[r²SCAN] ZrTc2 (space group I4/mmm): density = 9.59 g/cm³, energy above competing phases = 165 meV/atom, cohesive energy = 6.26 eV/atom, states at Fermi level = 0.58 per eV per atom